First-principles data

Compound, Symmetry, System, Method, Result
Sr2Au2ZnSi5, "Amm2, No. 38", +1% uniaxial deformation along [100], MACE-MPA-0 (machine-learned potential), "E_strained − E_unstrained 0.318 meV atom⁻¹; σ (uniaxial, tension positive) 0.512 GPa"
SnSi7, "P3m1, No. 156", "biaxial ε∥ = +3.6%, (0001) plane", PET-MAD-S 1.6 (machine-learned potential), E_strained − E_unstrained 30.03 meV atom⁻¹; mean biaxial stress (tension positive) 5.812 GPa
Cd2Sc3InO8, "R-3m, No. 166", "biaxial ε∥ = -1.2%, (0001) plane", r2SCAN+D3(BJ), E_strained − E_unstrained 3.247 meV atom⁻¹; mean biaxial stress (tension positive) -3.335 GPa
rhombohedral germanium telluride, -, +1% uniaxial deformation along [1-100], GGA-PBEsol, "E_strained − E_unstrained 0.607 meV atom⁻¹; σ (uniaxial, tension positive) 0.728 GPa"